Computed values

A B–Ge defect pair (B_C–Ge_Si) in 4H-silicon carbide (4H polytype, charge 0, spin 1/2, on the hexagonal site of Si and the quasi-cubic site of C, about C1 symmetry, nucleus: C with 3 Si at 1.88 to 1.89 Å and 1 Ge at 1.99 Å, 3.16 Å from the atom with the most spin) was studied in DD-PBE0 on HSE06 geometries, where its isotropic ¹³C hyperfine coupling constant equals 12.3 MHz, its dipolar ¹³C hyperfine coupling constant T (A∥ = a_iso + 2T) equals 12.0 MHz and its N↑ − N↓ in the atom's Voronoi cell equals 0.111 electrons.